Simulation summary

Crystal, Symmetry, Case, Method, Result
Sr₂CuGe₂, C2/m, -, PET-OMat-S (machine-learned potential), atomic volume 26 Å3/atom
Nb₆InS₈, P3, "Se substituting for S (site 4 of 4), 6.25% Se", r2SCAN, D(E) averaged from about 0.4 eV below to about 0.4 eV above EF 0.291 states/eV per atom
Ge5Si2C, Cmm2, -, r2SCAN, D(E) averaged from about 0.4 eV below to about 0.4 eV above EF 0.081 states/eV per atom
BeCd₃S₄ (100) surface, I4̄2m, 5.6 Å film, HSEsol, ionization potential 6.3 eV
SnGe₂Si₇, P1, "neutral Si vacancy (site 6 of 7), 30-atom cell", PBEsol, total spin magnetic moment of the cell 0.100 Bohr magnetons; largest on-site spin moment 0.008 Bohr magnetons
Ru₄Rh₃Ni (112̄0) surface, P6̄m2, 5.4 Å film, PBEsol, net magnetization 0.1 μB per atom
Ir5Co, P2/m, -, r2SCAN, reflectance at 589 nm 75.78 %; refractive index at 589 nm 3.098; imaginary part of the refractive index at 589 nm 5.864; refractive index at 193 nm 0.859; imaginary part of the refractive index at 193 nm 2.030
Sc₂RhGa₈, Cmmm, -, rev-vdW-DF2, D(E) averaged from about 0.4 eV below to about 0.4 eV above EF 0.340 states/eV per atom